Calculations on the reaction BuSH → SBu* + H* (by S-H scission, opening one of the surface's Si-O bonds; BuSH = butanethiol) on α-cristobalite SiO2(101) with 4.9 Cl per nm² (1.63 nm² cell, gas at 10 Pa) with transition-state theory on optB88-vdW//r2SCAN+rVV10 (remark: r2SCAN+rVV10 missed its lab check on sticking probabilities; a lower path may exist; with estimated vibrations) yield a log10 of the rate constant of the reaction from the adsorbed state in s⁻¹ (250 °C) of -8.5.